{"compound": "Al3N4Y", "space_group": "Cm, #8", "system": "point defect Ce_{Y}, alloy with an ordered atomic arrangement", "method": "DD-RSH-CAM", "remark": "not checked against measurements", "ZPL for capture of a valence-band hole (initial charge state 0) [eV]": 2.92, "Franck–Condon shift for hole capture at charge 0 [eV]": 0.82, "mean energy of the phonons coupled to hole capture by a centre of charge 0 [meV]": 85, "lower bound to the Huang-Rhys S factor for hole capture at a centre in charge state 0": 9.6, "crossing-point barrier for nonradiative multiphonon hole capture by the center in charge state 0 [eV]": 1.35, "photoluminescence peak energy for radiative recombination of a valence-band hole with the defect in charge state 0 [eV]": 2.10}
{"compound": "α-quartz GeO2", "space_group": "P3121", "system": "Li on Ge's site", "method": "r²SCAN with HSE06 band edges", "ZPL energy for electron capture by the 0 charge state [eV]": 2.83, "structural relaxation energy after a defect of charge 0 captures an electron [eV]": 1.09, "average phonon energy ⟨ħω⟩ for electron trapping at a defect of charge 0 [meV]": 77, "Huang–Rhys factor S (lower bound, electron capture, q = 0)": 14.1, "classical nonradiative multiphonon (NMP) barrier for electron capture in charge state 0 [eV]": 0.69, "emission FWHM at 300 K for electron capture in charge state 0 [eV]": 0.72}
{"compound": "ordered Sc0.125Al0.875N", "space_group": "Cm, #8", "system": "vanadium atom occupying an aluminum lattice site, ordered compound, not a random alloy, Wyckoff site 2a, 4 × N at d_avg = 1.91 Å", "method": "DD-RSH-CAM", "remark": "this method missed its lab check on levels", "ZPL energy for electron capture by the +1 charge state [eV]": 3.55, "structural relaxation energy after a defect of charge +1 captures an electron [eV]": 0.92, "average phonon energy ⟨ħω⟩ for electron trapping at a defect of charge +1 [meV]": 94, "Huang–Rhys factor S (lower bound, electron capture, q = +1)": 9.8, "classical nonradiative multiphonon (NMP) barrier for electron capture in charge state +1 [eV]": 1.86, "photoluminescence peak energy for radiative recombination of a conduction-band electron with the defect in charge state +1 [eV]": 2.62}
{"compound": "ordered Ga0.75Al0.25P", "space_group": "P-43m, #215", "system": "point defect Sr_{Ga}, alloy with an ordered atomic arrangement", "method": "DD-RSH-CAM", "remark": "this method missed its lab check on levels", "ZPL energy for electron capture by the 0 charge state [eV]": 1.67, "structural relaxation energy after a defect of charge 0 captures an electron [eV]": 0.17, "average phonon energy ⟨ħω⟩ for electron trapping at a defect of charge 0 [meV]": 31, "classical nonradiative multiphonon (NMP) barrier for electron capture in charge state 0 [eV]": 3.29, "photoluminescence peak energy for radiative recombination of a conduction-band electron with the defect in charge state 0 [eV]": 1.50, "emission FWHM at 300 K for electron capture in charge state 0 [eV]": 0.23}
{"compound": "ordered Ga0.25Al0.75P", "space_group": "P-43m, #215", "system": "vanadium atom occupying a gallium lattice site, alloy with an ordered atomic arrangement", "method": "HSE06", "remark": "this method missed its lab check on levels", "ZPL for capture of a valence-band hole (initial charge state -1) [eV]": 1.88, "Franck–Condon shift for hole capture at charge -1 [eV]": 0.19, "mean energy of the phonons coupled to hole capture by a centre of charge -1 [meV]": 43, "lower bound to the Huang-Rhys S factor for hole capture at a centre in charge state -1": 4.6, "crossing-point barrier for nonradiative multiphonon hole capture by the center in charge state -1 [eV]": 3.65, "photoluminescence peak energy for radiative recombination of a valence-band hole with the defect in charge state -1 [eV]": 1.68}
{"compound": "ordered Mg0.75Cd0.25Te", "space_group": "P-43m, #215", "system": "point defect Ge_{Mg}, alloy with an ordered atomic arrangement", "method": "r²SCAN+rVV10 with HSE06 band edges", "ZPL energy for electron capture by the +1 charge state [eV]": 1.62, "structural relaxation energy after a defect of charge +1 captures an electron [eV]": 0.35, "average phonon energy ⟨ħω⟩ for electron trapping at a defect of charge +1 [meV]": 20, "Huang–Rhys factor S (lower bound, electron capture, q = +1)": 17.8, "classical nonradiative multiphonon (NMP) barrier for electron capture in charge state +1 [eV]": 1.14, "emission FWHM at 300 K for electron capture in charge state +1 [eV]": 0.32}
{"compound": "O4SiZr", "space_group": "I4_1/amd, #141", "system": "point defect Ru_{Zr}", "method": "DD-RSH-CAM", "ZPL energy for electron capture by the 0 charge state [eV]": 5.21, "structural relaxation energy after a defect of charge 0 captures an electron [eV]": 1.57, "average phonon energy ⟨ħω⟩ for electron trapping at a defect of charge 0 [meV]": 89, "Huang–Rhys factor S (lower bound, electron capture, q = 0)": 17.6, "classical nonradiative multiphonon (NMP) barrier for electron capture in charge state 0 [eV]": 2.11, "photoluminescence peak energy for radiative recombination of a conduction-band electron with the defect in charge state 0 [eV]": 3.64}
{"compound": "ordered In0.25Al0.75As", "space_group": "P-43m, #215", "system": "point defect Ta_{In}, alloy with an ordered atomic arrangement", "method": "DD-RSH-CAM", "ZPL energy for electron capture by the +1 charge state [eV]": 1.31, "structural relaxation energy after a defect of charge +1 captures an electron [eV]": 0.13, "average phonon energy ⟨ħω⟩ for electron trapping at a defect of charge +1 [meV]": 35, "Huang–Rhys factor S (lower bound, electron capture, q = +1)": 3.8, "classical nonradiative multiphonon (NMP) barrier for electron capture in charge state +1 [eV]": 2.62, "photoluminescence peak energy for radiative recombination of a conduction-band electron with the defect in charge state +1 [eV]": 1.18}
{"compound": "ordered In0.5Al0.5P", "space_group": "P-4m2, #115", "system": "point defect Sr_{Al}", "method": "DD-RSH-CAM", "remark": "this method missed its lab check on levels", "ZPL energy for electron capture by the 0 charge state [eV]": 1.92, "structural relaxation energy after a defect of charge 0 captures an electron [eV]": 0.30, "average phonon energy ⟨ħω⟩ for electron trapping at a defect of charge 0 [meV]": 22, "Huang–Rhys factor S (lower bound, electron capture, q = 0)": 13.6, "classical nonradiative multiphonon (NMP) barrier for electron capture in charge state 0 [eV]": 2.15, "photoluminescence peak energy for radiative recombination of a conduction-band electron with the defect in charge state 0 [eV]": 1.62}
{"compound": "MgZn7Se8", "space_group": "F-43m", "system": "Rh on Mg's site, an ordered alloy", "method": "HSE06", "ZPL for capture of a valence-band hole (initial charge state -1) [eV]": 2.11, "Franck–Condon shift for hole capture at charge -1 [eV]": 0.29, "mean energy of the phonons coupled to hole capture by a centre of charge -1 [meV]": 20, "lower bound to the Huang-Rhys S factor for hole capture at a centre in charge state -1": 14.8, "crossing-point barrier for nonradiative multiphonon hole capture by the center in charge state -1 [eV]": 2.86, "photoluminescence peak energy for radiative recombination of a valence-band hole with the defect in charge state -1 [eV]": 1.82}